Calculated properties

According to r²SCAN, LiGa (Fd-3m) has an absorption cross section per unit volume of a small sphere in water from 400 to 700 nm of 7.9 μm²/μm³ and an absorption cross section per unit volume of a small sphere in water from 700 to 1350 nm of 2.7 μm²/μm³.

At the r²SCAN level, CaNiGe$_{2}$Si (I4mm, No. 107) shows an absorption cross section per unit volume of a small sphere in water from 400 to 700 nm of 12 μm²/μm³ and an absorption cross section per unit volume of a small sphere in water from 700 to 1350 nm of 5.6 μm²/μm³.

At the r²SCAN level, ScRh$_{6}$As$_{4}$ (P-6m2, No. 187) shows an absorption cross section per unit volume of a small sphere in water from 400 to 700 nm of 12 μm²/μm³ and an absorption cross section per unit volume of a small sphere in water from 700 to 1350 nm of 4.6 μm²/μm³.

At the r²SCAN level, Ti$_{4}$InSn (C2/m, No. 12) shows an absorption cross section per unit volume of a small sphere in water from 400 to 700 nm of 13 μm²/μm³ and an absorption cross section per unit volume of a small sphere in water from 700 to 1350 nm of 4.6 μm²/μm³.

At the r²SCAN level, BaPt4Sn2 (I4/mcm) shows an absorption cross section per unit volume of a small sphere in water from 400 to 700 nm of 19 μm²/μm³ and an absorption cross section per unit volume of a small sphere in water from 700 to 1350 nm of 7.7 μm²/μm³.

At the r²SCAN level, Nb$_{2}$CuZn (P4/mmm, No. 123) shows an absorption cross section per unit volume of a small sphere in water from 400 to 700 nm of 12 μm²/μm³ and an absorption cross section per unit volume of a small sphere in water from 700 to 1350 nm of 6.2 μm²/μm³.

At the r²SCAN level, Ba$_{2}$IrAuGe (P4/nmm, No. 129) shows an absorption cross section per unit volume of a small sphere in water from 400 to 700 nm of 24 μm²/μm³ and an absorption cross section per unit volume of a small sphere in water from 700 to 1350 nm of 9.5 μm²/μm³.

At the r²SCAN level, TiNbAuZn (Pmmm, No. 47) shows an absorption cross section per unit volume of a small sphere in water from 400 to 700 nm of 16 μm²/μm³ and an absorption cross section per unit volume of a small sphere in water from 700 to 1350 nm of 5.7 μm²/μm³.

According to r²SCAN, ScTiAs2 (R-3m) has an absorption cross section per unit volume of a small sphere in water from 400 to 700 nm of 13 μm²/μm³ and an absorption cross section per unit volume of a small sphere in water from 700 to 1350 nm of 7.5 μm²/μm³.

According to r²SCAN, ScHfRhPd (F-43m) has an absorption cross section per unit volume of a small sphere in water from 400 to 700 nm of 25 μm²/μm³ and an absorption cross section per unit volume of a small sphere in water from 700 to 1350 nm of 6.9 μm²/μm³.

At the r²SCAN level, Ni$_{3}$In$_{4}$ (C2/m, No. 12) shows an absorption cross section per unit volume of a small sphere in water from 400 to 700 nm of 16 μm²/μm³ and an absorption cross section per unit volume of a small sphere in water from 700 to 1350 nm of 5.7 μm²/μm³.

According to r²SCAN, Sc3CuGa2 (P4/mmm) has an absorption cross section per unit volume of a small sphere in water from 400 to 700 nm of 14 μm²/μm³ and an absorption cross section per unit volume of a small sphere in water from 700 to 1350 nm of 4.7 μm²/μm³.

At the r²SCAN level, MgRuAl (I4mm) shows an absorption cross section per unit volume of a small sphere in water from 400 to 700 nm of 16 μm²/μm³ and an absorption cross section per unit volume of a small sphere in water from 700 to 1350 nm of 6.4 μm²/μm³.

According to r²SCAN, SrGaSn (P63/mmc) has an absorption cross section per unit volume of a small sphere in water from 400 to 700 nm of 14 μm²/μm³ and an absorption cross section per unit volume of a small sphere in water from 700 to 1350 nm of 2.4 μm²/μm³.

According to r²SCAN, Sr$_{3}$Pt$_{4}$In$_{4}$ (Immm, No. 71) has an absorption cross section per unit volume of a small sphere in water from 400 to 700 nm of 22 μm²/μm³ and an absorption cross section per unit volume of a small sphere in water from 700 to 1350 nm of 5.8 μm²/μm³.

According to r²SCAN, Ti2Pt2In (P4/mbm) has an absorption cross section per unit volume of a small sphere in water from 400 to 700 nm of 14 μm²/μm³ and an absorption cross section per unit volume of a small sphere in water from 700 to 1350 nm of 4.0 μm²/μm³.